{"compound": "Co1 La1 Sn2", "space_group": "Cmcm, no. 63", "system": "element: Co", "method": "r2SCAN", "average Co 2p3/2 screening shift [eV]": -0.38}